amorphous TiₓZr₁₋ₓO₂ (x = 0.9)/GaN insulator-semiconductor interface by r²SCAN with hybrid band edges (remark: a learned potential made the glass; this method failed a lab check: barrier for electrons) → conduction-edge offset (Ti₀.₉Zr₀.₁O₂ relative to GaN) 0.603 eV
HfN(100)/PbS(100) stack by r²SCAN+rVV10 with HSE06 band edges (remark: this method failed a lab check: a barrier's change between two metals on one substrate) → n-type Schottky barrier height 0.05 eV
monolayer BiOBr on ZrSiTe by r²SCAN+rVV10 with HSE06 band edges (remark: this method failed a lab check: a barrier's change between two contacts, against spectra) → n-type Schottky barrier height -0.052 eV
PtSn₂–In₂AsP(001) interface by r²SCAN with HSE06 band edges (remark: this method failed its lab check) → n-type Schottky barrier height 0.09 eV, p-type Schottky barrier height 0.66 eV